At the B3LYP-D4/C-PCM with 12 explicit outer waters level, [Cd(C4H4O6)(OH)(H2O)2]⁻ in aqueous solution (octahedral, singlet, ligand bound by 2 alcohol OH and 1 carboxyl O, protonated at coordinated alcohol O ×2; ligand, in any protonation state: L-tartrate) shows a Cd–O(ligand carboxyl) bond distance (mean) of 2.349 Å, a mean d(Cd–OH, alcohol) of 2.423 Å, an average Cd–OH bond length of 2.178 Å, an average Cd–O distance to the coordinated water molecules of 2.361 Å, a number of H-bonds donated to outer-shell waters of 5 and a number of hydrogen bonds accepted from outer-sphere water molecules of 8.